Simulation summary

ordered Mg$_{0.75}$Cd$_{0.25}$S (space group No. 31), temperature: 300 by r²SCAN → lattice thermal conductivity in its best direction at 300 K by the Boltzmann equation in r2SCAN 9.47 W/(m K), mean lattice thermal conductivity with one isotope of each element at 300 K by the Boltzmann equation in r2SCAN 9.19 W/(m K), share of the heat-carrying phonons' scattering that is by four-phonon collisions at 300 K by the Boltzmann equation in r2SCAN 9.3 %, free path beyond which half of the heat is carried at 300 K by the Boltzmann equation in r2SCAN 127.1 nm, lattice thermal conductivity along a at 300 K by the Boltzmann equation in r2SCAN 9.32 W/(m K), lattice thermal conductivity along b at 300 K by the Boltzmann equation in r2SCAN 7.94 W/(m K)
ordered Mg$_{0.6}$Hg$_{0.4}$Se (space group No. 119) by r²SCAN → lattice thermal conductivity in its best direction at 300 K by the Boltzmann equation in r2SCAN 1.39 W/(m K)
Ti$_3$GeO$_8$ (space group No. 21) by r²SCAN → lattice thermal conductivity in its best direction at 300 K by the Boltzmann equation in r2SCAN 12.90 W/(m K)
Mo$_2$SmLiO$_8$ (space group No. 13) by r²SCAN → lattice thermal conductivity in its best direction at 300 K by the Boltzmann equation in r2SCAN 1.48 W/(m K)
GaCaON (space group No. 29) by r²SCAN → lattice thermal conductivity in its best direction at 300 K by the Boltzmann equation in r2SCAN 8.43 W/(m K)
InAsSe (space group No. 55), temperature: 300 by r2SCAN+rVV10 → lattice thermal conductivity in its best direction at 300 K by the Boltzmann equation in r2SCAN 10.81 W/(m K), mean lattice thermal conductivity with one isotope of each element at 300 K by the Boltzmann equation in r2SCAN 4.47 W/(m K), share of the heat-carrying phonons' scattering that is by four-phonon collisions at 300 K by the Boltzmann equation in r2SCAN 11.0 %, free path beyond which half of the heat is carried at 300 K by the Boltzmann equation in r2SCAN 38.1 nm, lattice thermal conductivity along a at 300 K by the Boltzmann equation in r2SCAN 1.01 W/(m K), lattice thermal conductivity along b at 300 K by the Boltzmann equation in r2SCAN 1.39 W/(m K)
cubic SnBaO$_3$ by r²SCAN → lattice thermal conductivity in its best direction at 300 K by the Boltzmann equation in r2SCAN 8.45 W/(m K)
FeSi-type RuSi by r²SCAN → lattice thermal conductivity in its best direction at 300 K by the Boltzmann equation in r2SCAN 16.03 W/(m K), share of the lattice thermal conductivity in r2SCAN at 300 K that is left in grains of 50 nm 46 %
cubic antiperovskite Na$_3$OBr by r²SCAN → lattice thermal conductivity in its best direction at 300 K by the Boltzmann equation in r2SCAN 2.09 W/(m K)
Zn2TaN3 (space group Cmc21) by r²SCAN → lattice thermal conductivity in its best direction at 300 K by the Boltzmann equation in r2SCAN 25.07 W/(m K)
Nb$_2$ZrZnO$_8$ (space group No. 15), temperature: 300 by r²SCAN → lattice thermal conductivity in its best direction at 300 K by the Boltzmann equation in r2SCAN 3.24 W/(m K), mean lattice thermal conductivity with one isotope of each element at 300 K by the Boltzmann equation in r2SCAN 2.51 W/(m K), share of the heat-carrying phonons' scattering that is by four-phonon collisions at 300 K by the Boltzmann equation in r2SCAN 9.0 %, free path beyond which half of the heat is carried at 300 K by the Boltzmann equation in r2SCAN 4.2 nm, lattice thermal conductivity along a at 300 K by the Boltzmann equation in r2SCAN 2.70 W/(m K), lattice thermal conductivity along b at 300 K by the Boltzmann equation in r2SCAN 1.63 W/(m K)
AlN by r²SCAN → lattice thermal conductivity in its best direction at 300 K by the Boltzmann equation in r2SCAN 349.62 W/(m K), rise in the lattice thermal conductivity in r2SCAN at 300 K with one isotope of each element 0.1 %